At the r²SCAN level, NaBiCu2O4 [P4/nmm] shows an electron mass (in the ab plane) of 1.4 m_e and an electron mass (along c) of 9.1 m_e.
At the r²SCAN+rVV10 level, Cs2LiCaCl5 [Cmc21] shows an electron mass (along a) of 0.51 m_e, an electron mass (along c) of 0.96 m_e and an electron mass (along b) of 29 m_e.
According to r²SCAN+rVV10, OsPbCl₆ [C2/c] has an electron mass (along b) of 9.3 m_e, an electron mass (at 13° from c) of 20 m_e and an electron mass (at 13° from the normal to the bc plane) of 37 m_e.
At the r²SCAN+rVV10 level, LaKGeS₄ [P2₁] shows an electron mass (along b) of 0.60 m_e, an electron mass (at 8° from a) of 1.4 m_e and an electron mass (at 8° from the normal to the ab plane) of 11 m_e.
According to r²SCAN+U, BaSrFe4O8 [Cmc21] has an electron mass (along c) of 16 m_e.
At the r²SCAN level, Li2MgTiO4 [I-4m2] shows an electron mass (in the ab plane) of 0.57 m_e.
At the r²SCAN+rVV10 level, NpNaKSe₃ [P2₁/m] shows an electron mass (at 7° from [101]) of 19 m_e, an electron mass (at 8° from [10−1]) of 39 m_e and an electron mass (along b) of 48 m_e.
At the r²SCAN level, TiMgN₂ [Pnma] shows an electron mass (along b) of 0.32 m_e, an electron mass (along a) of 1.3 m_e and an electron mass (along c) of 3.5 m_e.
According to r²SCAN+rVV10, Nb₅Ba₆S₁₇ [P1] has an electron mass (at 16° from [101]) of 1.4 m_e, an electron mass (at 9° from [10−1]) of 3.2 m_e and an electron mass (at 11° from b) of 4.8 m_e.
According to r²SCAN+rVV10, LaLiCs₂I₆ [P3̄m1] has an electron mass (in the ab plane) of 1.6 m_e and an electron mass (along c) of 2.3 m_e.
At the r²SCAN+rVV10 level, AgZnGaSe3 [Cm] shows an electron mass (along b) of 0.094 m_e, an electron mass (at 21° from the normal to the ab plane) of 0.12 m_e and an electron mass (at 21° from a) of 0.13 m_e.
At the r²SCAN+rVV10 level, HfPm₂Rb₂Se₆ [C2/m] shows an electron mass (along b) of 0.36 m_e, an electron mass (at 20° from the normal to the bc plane) of 0.87 m_e and an electron mass (at 13° from [10−1]) of 1.9 m_e.
According to r²SCAN+rVV10, roubaultite (Cu₂U₃O₈(CO₃)₂(OH)₂·4H₂O) has an electron mass (at 5° from [111]) of 12 m_e and an electron mass (at 16° from [1−10]) of 50 m_e.
According to r²SCAN+U, NH₅VSe₂O₇ [P2₁/m] has an electron mass (along a) of 1.8 m_e and an electron mass (normal to the ab plane) of 33 m_e.
At the r²SCAN+rVV10 level, ScN₃H₉Cl₃ [P1̄] shows an electron mass (at 4° from the normal to the ac plane) of 4.5 m_e, an electron mass (at 13° from [101]) of 14 m_e and an electron mass (at 15° from [10−1]) of 22 m_e.
According to r²SCAN+U, Mg3FeAl12Si4O24(BO3)4 [Pm] has an electron mass (at 2° from c) of 1.5 m_e, an electron mass (along b) of 1.7 m_e and an electron mass (at 2° from the normal to the bc plane) of 1.7 m_e.